La2Cu4Ge3As (space group P4mm), (103) slab
functional: the study of adsorption in HSE06+D4 (starting from r2SCAN's structures)
energy of adsorption of HCOO from the D4-corrected HSE06 hybrid functional: -2.73 eV